Calculated properties

## Al4ZrTi2O12 in R-3, No. 148
MS1 results
remark: doubtful: it includes the strain energy of another functional's geometry
mixing energy relative to Al4Ti3O12 and Al4Zr3O12 in the R-3 structure: -29.00 meV atom⁻¹